Q: What does r2SCAN give for an O-vacancy center near the interface of a nitrided SiO<sub>2</sub> gate dielectric on polar-oriented 4H-SiC (3.0 Å inside amorphous SiO<sub>2</sub> from interface 1 between nitrided SiO<sub>2</sub> and the (0001) Si face of 4H-SiC, 2-fold Si-coordinated site) (remark: one site in one model; a metastable level in HSE06; the same calculation in HSE06 missed its lab check)?
A: The thermodynamic transition level ε(+1/0) relative to the 4H-SiC valence band maximum is 0.16 eV.